DFT results

When VMo2S4 in C2/m is calculated with DFT (r2SCAN), the Curie Weiss temperature is -409 K. We ran DFT (r2SCAN) on NbCr₂Sr₃O₉ in P-3m1 and found that its Curie Weiss temperature is -222 K. We ran DFT (r2SCAN) on Zr2CoP in Amm2 (remark: With all its spins parallel, the crystal lies 15 meV per spin above this order in r2SCAN, which is far less than in the model. So its spins don't follow the model, and none of these values can be relied on) and found that its Curie Weiss temperature is -62 K. When TiZrSe₃ in C2/m is calculated with DFT (r2SCAN), the Curie Weiss temperature is -126 K and the fastest magnon speed is 68 km/s. We ran DFT (r2SCAN) on ScLa₂BaO₅ in Immm and found that its Curie Weiss temperature is -232 K. We ran r2SCAN+U on EuP₆N₁₂H₄ in Fmm2 and found that its Curie Weiss temperature is 0.16 K. We ran DFT (r2SCAN) on AuMn₂Br₈ in C2/m and found that its Curie Weiss temperature is 116 K. We ran DFT (r2SCAN) on Ru₂NiSr₆O₁₂ in C2/m and found that its Curie Weiss temperature is -43 K. When MnSbTe in P21/c is calculated with DFT (r2SCAN), the Curie Weiss temperature is 344 K. When EuBi2 in Cmcm is calculated with r2SCAN+U, the Curie Weiss temperature is -46 K. When IrY₆Sb₂ in P-62m is calculated with DFT (r2SCAN), the Curie Weiss temperature is 341 K. When IrNiNa₂O₄ in P2/m is calculated with DFT (r2SCAN), the Curie Weiss temperature is -24 K.